adsorbed tin cluster of 4 atoms on the clean Ta-terminated θ-TaN(0001) surface, lowest-energy 2D structure, lying flat
functional: DFT-PBEsol
min. d(Sn–Sn), intracluster: 2.99 Å
shortest distance to a surface Ta atom: 2.80 Å
Q_Bader of the cluster: -0.68 e
Hirshfeld net spin population N↑ − N↓ of the cluster: 0.0 μ_B
cluster–substrate binding energy excluding the relaxation of the detached cluster (positive = bound): 12.52 eV

subsurface N migration toward the (111) surface of Al, N_sub → N_ads at 2.0 atoms nm⁻², minimum-energy sites, subsurface site taken within the first 2.15 Å
functional: BEEF-vdW + harmonic transition-state theory on rescaled rev-vdW-DF2 geometries and vibrations
remark: a lower route may have been missed
rate constant at 200 °C expressed as log₁₀(k/s⁻¹): 2.4
rate constant at 300 °C expressed as log₁₀(k/s⁻¹): 4.3
rate constant at 400 °C expressed as log₁₀(k/s⁻¹): 5.6

the gas-phase protolysis Zn(C2H5)2 + CH3CH(CH3)OH → Zn(CH3CH(CH3)O)(C2H5) + C2H6
functional: transition-state theory with Eckart tunneling on PW6B95-D3(BJ)//ωB97X-D3(BJ)
remark: the same calculation in ωB97M-V missed its lab check on rates
log10(k∞/cm³ molecule⁻¹ s⁻¹) at 100 °C: -23.6
log10(k∞/cm³ molecule⁻¹ s⁻¹) at 200 °C: -22.1
log10(k∞/cm³ molecule⁻¹ s⁻¹) at 300 °C: -21.0
log10(k∞/cm³ molecule⁻¹ s⁻¹) at 400 °C: -20.3

O-vacancy defect with H and F added, near the a-Al₂O₃/a-InGaZnO₄ heterointerface, within non-crystalline Al₂O₃, 0.4 Å from interface no. 2
functional: DFT-HSE06
remark: one site in one model
net spin magnetic moment in charge state +1: 1 μ_B
largest atomic Hirshfeld spin population, on In, charge state +1: 0.33 μ_B

amorphous-phase Ga₂O₃, O atom (bonded to 3 Ga; 3.86 Å from the defect) at an O vacancy holding one H (charge +1; as H on metal; the missing O was bonded to 3 Ga; nearest metals Ga at 1.8 Å, Ga at 2.0 Å, Ga at 2.3 Å, Ga at 3.1 Å and Ga at 3.2 Å)
functional: DFT-r2SCAN
remark: such values missed their lab check; a learned potential made the glass
¹⁷O quadrupole coupling constant (C_Q): 5.00 MHz
quadrupolar asymmetry parameter ηQ: 0.38

dissociation of adsorbed RuH₂(PF₃)₃ into adsorbed RuH(PF₃)₃ and adsorbed H on the Ru/Si-terminated (110) surface of CsCl-type RuSi
functional: harmonic transition-state theory on r2SCAN+rVV10//rev-vdW-DF2
remark: the same calculation in rev-vdW-DF2 missed its lab check on barriers
log10 of the forward rate constant in s⁻¹ at 200 °C: 10.3
log10 of the forward rate constant in s⁻¹ at 300 °C: 10.8
log10 of the forward rate constant in s⁻¹ at 400 °C: 11.2
log10(k_rev/s⁻¹) at 300 °C, per site at unit coverages: 6.9

gaseous SnCl3(hmds), hmds: bis(trimethylsilyl)amido
functional: PBE0-D3(BJ)
magnitude of the dipole moment: 3.50 D
E_HOMO: -7.56 eV
theoretical HOMO–LUMO gap: 5.28 eV
vibrational zero-point energy: 612.0 kJ/mol
entropy at 298 K and standard pressure: 658 J/(mol K)
harmonic wavenumber of the strongest infrared band: 925 cm⁻¹

gaseous ZnMe(SiCl3), name: methyl(trichlorosilyl)zinc
functional: ωB97X-D3(BJ)
r(Zn-C): 1.941 Å
r(Zn-Si): 2.353 Å
carbon–zinc–silicon angle: 180 degrees

aqueous-phase deprotonation [Ir(H₂O)₆]³⁺ → [Ir(OH)(H₂O)₅]²⁺ + H⁺
functional: ωB97M-V/SMD//B3LYP-D4 with 12 explicit outer waters
remark: this method missed its lab check; the method's mean absolute error on like measurements is 1.6 log units
ionisation constant pKa at 25 °C: 2.9
standard Gibbs free energy change for the reaction at 25 °C: 16.6 kJ/mol

gas-phase ligand exchange Al(CH3CH(CH3)O)(CH3)2 + AlH3 → AlH(CH3CH(CH3)O)(CH3) + AlH2(CH3)
functional: collision-limit rate theory on ωB97M-V//ωB97X-D3(BJ)
remark: not checked against measurements; no saddle was found, and the real rate may be far lower; the pair may be trapped as a complex
base-10 logarithm of an upper bound on the probability of reaction per collision (100 °C, high-pressure limit): -0.1
base-10 logarithm of an upper bound on the probability of reaction per collision (200 °C, high-pressure limit): -0.1
base-10 logarithm of an upper bound on the probability of reaction per collision (300 °C, high-pressure limit): -0.1
base-10 logarithm of an upper bound on the probability of reaction per collision (400 °C, high-pressure limit): -0.1

hydroxylated rutile SnO₂(110) with terminal OH at 4.7 nm⁻² and bridging OH at 4.7 nm⁻², reaction O-H* + SnI4 → O-SnI3* + HI (first ligand exchange), A = 1.29 nm² per surface cell
functional: RPBE//r2SCAN+rVV10
remark: not checked against measurements; other bonds change too; sensitive to the slab's thickness
energy of the separated products relative to the separated reactants: 1.32 eV
reaction energy from separated reactants to adsorbed products, before desorption: 1.80 eV

thermal RhAl ALD (substrate: Al/Rh-terminated RhAl(110), first pulse: RhH(PF₃)₄, second pulse: Al(CH₃CH(CH₂)CH₃)3), doses: 10 Pa for 2 s then 100 Pa for 10 s, with 5 s purges
functional: a mean-field microkinetic model on rev-vdW-DF2 (worse than guessing on published processes)
remark: this model missed its lab check; growth from the precursor alone may be false; saturation is unsure, as dense layers rebuild the surface; the cycles deposit an excess of the co-reactant's metal, with solid C favoured; the co-reactant alone keeps depositing its own metal
net growth per cycle (GPC) of Al at 400 °C: 330 atoms/nm²
net growth per cycle (GPC) of Rh at 400 °C: 0.031 atoms/nm²

interstitial Rh in a-SiN:H with 20 at.% H, total charge +1, EF halfway between the band edges, sample mean over cells with the metal at each cell's lowest-energy site
functional: PBEsol on r2SCAN geometries
remark: not checked against measurements; the glass is a bond-switching model; the glass settled further in some cells
solution energy relative to bulk Rh: 1.61 eV
solution energy relative to a free rhodium atom: -5.06 eV

pyrrole adsorbed on hydroxylated monoclinic ZrO2(-111), with 4.5 bridging OH per nm², molecularly adsorbed at 0.75 per nm²
functional: r2SCAN+rVV10
shortest interfacial C-Zr bond, adsorbate C to substrate Zr: 2.88 Å
shortest H···O hydrogen-bond distance (adsorbate N-H donor): 1.85 Å
largest-magnitude change in N-H bond length on adsorption (signed): 0.022 Å
largest C-C bond length change upon adsorption: 0.010 Å

amorphous phase of In-Ga-Zn-O with 2:1:3 cation stoichiometry, O atom (bonded to 2 In, 1 Ga and 1 Zn; 2.97 Å from the defect) at interstitial H (charge +1; as a hydroxyl; nearest metals Zn at 2.5 Å, In at 2.7 Å, In at 2.7 Å, In at 2.7 Å and Zn at 2.9 Å)
functional: HSE06 on r2SCAN geometries
remark: such values missed their lab check; a learned potential made the glass; includes a lasting rearrangement of the glass
¹⁷O quadrupole coupling constant (C_Q): 2.50 MHz

NiI₂(ads) → NiI(ads) + I(ads) on Ni-terminated δ-Ni₂Si(100) (axes b < a < c)
functional: harmonic transition-state theory on RPBE//rev-vdW-DF2
remark: no saddle, as the path falls straight to the products
log10 of the forward rate constant in s⁻¹ at 200 °C: 12.8
log10 of the forward rate constant in s⁻¹ at 300 °C: 12.7
log10 of the forward rate constant in s⁻¹ at 400 °C: 12.7
log10(k_rev/s⁻¹) at 300 °C, per site at unit coverages: 10.1